Formula & Symmetry & Case & Functional & Remark & Result & experiment \\
\hline
Sc$_{5}$Se$_{7}$ & C2/m & - & r2SCAN meta-GGA & - & total magnetic moment per atom 0.00 μB per atom & - \\
Li2PdH2 & I4/mmm & - & phonons alone in r2SCAN, at 300 K & - & electron mean free path λ at room temperature (r2SCAN, with any SOC correction) 38.5 nm; intrinsic (phonon-limited) resistivity ρ$_{e}$-ph at room temperature (r²SCAN plus SOC correction, if any) 10.83 μΩ-cm & - \\
HgMg$_{2}$Te$_{3}$ & Cc & - & r2SCAN meta-GGA & - & hydrostatic piezoelectric strain constant 0.1 pC/N; maximum shear piezoelectric coefficient 5.0 pC/N; maximum thickness-shear electromechanical coupling coefficient k² 0.4 %; figure of merit for sensing in a substrate-clamped film 1.1 GV/m & - \\
Rb2As3 & Fmmm & - & AMSET without the carriers' screening of phonons (r2SCAN's bands fitted to HSE06's, with spin-orbit coupling) & - & μ$_{e}$ (AMSET, 600 K) 2 cm²/Vs; AMSET power factor at 600 K and optimal electron doping 4.5 μW/(cm K²); n-type Seebeck coefficient S (10¹⁹ cm⁻³, 600 K, AMSET) -508 uV/K; peak n-type ZT at 600 K with an assumed lattice thermal conductivity 0.23; electron mobility μ$_{e}$ at 600 K along the second-highest-mobility axis (AMSET) 2 cm²/Vs; 1/τ$_{POP}$ (electrons, pure crystal, 600 K) 454.2 per ps & - \\
BiTlF$_{4}$(10-1) surface & P2$_{1}$/m & - & r2SCAN meta-GGA & - & E$_{surf}$ 0.23 J/m2 & - \\
In$_{4}$SbP$_{3}$ & P-43m & - & r2SCAN+rVV10 & - & κ$_{lat}$ along the a axis at room temperature from the phonon Boltzmann equation in r2SCAN 18.62 W m⁻¹ K⁻¹; lattice thermal conductivity along the b axis at room temperature (BTE, r2SCAN) 18.62 W m⁻¹ K⁻¹; lattice thermal conductivity along the c axis at room temperature (BTE, r2SCAN) 18.62 W m⁻¹ K⁻¹; mean free path above which phonons carry half of the heat at room temperature (Boltzmann transport, r²SCAN) 275.1 nm; Tr(κ$_{L}$)/3 of the isotopically pure material at room temperature (BTE, r2SCAN functional) 18.70 W m⁻¹ K⁻¹; 4-phonon to total scattering rate ratio for heat-carrying modes (phonon BTE, r2SCAN, 300 K) 18.1 % & - \\
ZnCaTeSe & P3m1 & - & r2SCAN+rVV10 & - & ρ$_{calc}$ 4.61 g/cm3; cohesion energy 3.57 eV/atom & - \\
IrCu2Al7 & P4/mnc & (101) surface & r2SCAN meta-GGA & - & E$_{vac}$ − E$_{F}$ 4.03 eV & - \\
NiV$_{4}$P$_{6}$O$_{24}$ & P-1 & - & r2SCAN+U & - & ρ$_{calc}$ 3.47 g/cm3; formation energy with respect to competing phases 43 meV/atom & - \\
PtHf$_{6}$Sb$_{2}$ & P-62m & - & r2SCAN meta-GGA & - & bulk modulus 137 GPa & - \\
Sr$_{2}$TeBr$_{2}$ & P-3m1 & - & r2SCAN+rVV10 & - & Debye-averaged speed of sound 1.78 km s⁻¹; highest acoustic velocity v$_{max}$ over all propagation directions 3.69 km s⁻¹; minimum sound velocity over all directions 0.99 km s⁻¹; polycrystalline specific acoustic impedance ρv_L 14.0 MRayl; minimum lattice thermal conductivity at room temperature (Cahill model) 0.33 W m⁻¹ K⁻¹ & - \\
Ga$_{2}$Ba$_{2}$O$_{5}$ & Pbca & - & HSE06 hybrid DFT & - & calculated E$_{g}$ 4.82 eV & - \\
Al$_{6}$Ca$_{4}$O$_{12}$S & I-43m & - & BSE on r2SCAN & - & linear dichroism at the O 1s absorption edge 0.00 Mb; E$_{CBM}$ − E$_{peak}$ for the first O K-edge XANES peak (BSE) 0.4 eV & - \\
ZnIrSc$_{6}$O & F-43m & - & r2SCAN meta-GGA & - & calculated E$_{g}$ 0.00 eV & - \\
Al$_{5}$Cu$_{7}$Zr & Imm2 & - & r2SCAN meta-GGA & - & volume per atom 13.6 Å^3/atom & - \\
La$_{5}$B$_{2}$N$_{6}$ & C2/m & temperature: 300 & Boltzmann equation in PET-MAD, on a structure that the potential relaxed and DFT didn't & without scattering by electrons; metallic, and in good metals electrons carry most of the heat; the lattice part leaves out scattering by electrons, so may be too high & mean LTC at room temperature (phonon Boltzmann equation, machine-learned force field) 5.73 W m⁻¹ K⁻¹; phonon thermal conductivity in the direction of highest conductivity at room temperature from Boltzmann transport calculations with an ML potential 6.10 W m⁻¹ K⁻¹; lowest directional lattice thermal conductivity at room temperature from the Boltzmann transport equation with a machine-learning interatomic potential 5.39 W m⁻¹ K⁻¹; max/min LTC anisotropy at room temperature (MLIP-BTE) 1.13; average isotopically pure lattice thermal conductivity at room temperature (BTE, machine-learning potential) 5.75 W m⁻¹ K⁻¹; lattice thermal conductivity along the a axis at room temperature from the Boltzmann transport equation with a machine learning interatomic potential 5.50 W m⁻¹ K⁻¹ & - \\
Na3Cd5 & I-4m2 & - & r2SCAN+rVV10 & - & hyperbolic bandwidth 0.00 eV; C*$_{ab}$ 2; L* value 91; a* (+ red, − green) 1; CIE 1976 colour parameter b* 1; minimum plasma frequency over polarization directions 3.44 eV & - \\
Zn$_{2}$Au$_{3}$Sr$_{2}$ & Cmcm & - & r2SCAN meta-GGA & - & formation enthalpy -0.64 eV/atom & - \\
Ca3Al2P4 & C2/c & - & r2SCAN meta-GGA & - & total magnetic moment per atom 0.00 μB per atom & - \\
NaOCN & R3m & (11-20) surface & r2SCAN+rVV10 & - & E$_{surf}$ 0.33 J/m2 & - \\
layered hexagonal MoMgN$_{2}$ & - & - & ensemble Monte Carlo (on r2SCAN's valleys corrected by HSE06) & with couplings borrowed from higher states, still rising where the simulation ends & maximum electron drift velocity 1.44 10⁷ cm/s & - \\
Cd4Te3Se & Pmm2 & - & DD-r2SCANH with spin-orbit coupling & - & calculated E$_{g}$ 1.46 eV & - \\
Pt$_{4}$Ir$_{5}$ & I4/mmm & - & r2SCAN meta-GGA & - & calculated E$_{g}$ 0.00 eV & - \\
Cu$_{3}$LaS$_{3}$ & R-3 & - & r2SCAN meta-GGA & - & shear modulus 33 GPa; Young modulus 87 GPa & - \\
Be$_{2}$PtRu & Fm-3m & - & r2SCAN+rVV10 & - & ρ$_{calc}$ 12.05 g/cm3; formation energy with respect to competing phases 65 meV/atom; cohesion energy 5.66 eV/atom; density of states at the Fermi level 0.64 per eV per atom & - \\
cubic BSb & - & - & r2SCAN meta-GGA & - & volume per atom 18.1 Å^3/atom & - \\
InCdAgSe$_{3}$ & C222$_{1}$ & - & r2SCAN meta-GGA & - & calculated minimum direct energy gap 0.53 eV & - \\
RhFeLaSi$_{2}$ & I-4m2 & - & r2SCAN meta-GGA & - & volume per atom 17.2 Å^3/atom & - \\
Zn$_{4}$NaSb$_{3}$(11-22) surface & P6$_{3}$/mmc & - & r2SCAN+rVV10 & - & E$_{surf}$ 0.53 J/m2 & - \\
MgCd2S3 & Cmc21 & (310) surface & r2SCAN meta-GGA & - & E$_{surf}$ 0.49 J/m2 & - \\
AlB$_{2}$ & P6/mmm & - & r2SCAN meta-GGA & - & formation enthalpy -0.04 eV/atom & formation enthalpy -67 kJ/mol (hexagonal) \\
Sc5Sb4Te & Immm & - & G0W0 from r2SCAN & - & τ$_{e}$ at 2 eV (G₀W₀) 3.6 fs; electron inelastic mean free path λ at 2 eV in the G0W0 approximation 0.6 nm; electron inelastic mean free path λ at 5 eV in the G0W0 approximation 0.8 nm; quasihole lifetime at 2 eV from one-shot GW 16.1 fs; inelastic mean free path (IMFP) of 2 eV holes from G₀W₀ 4.8 nm & - \\